| crystal | space group | theory | interband ε2 (0.5 eV) | interband ε2 (0.75 eV) | interband ε2 (1 eV) | interband ε2 (1.25 eV) | interband ε2 (1.5 eV) | interband ε2 (2 eV) |
|---|---|---|---|---|---|---|---|---|
| monoclinic Zr3Ni4Al2 | C2/m, monoclinic | r2SCAN meta-GGA | 80 | 58 | 38 | 31 | 27 | 19 |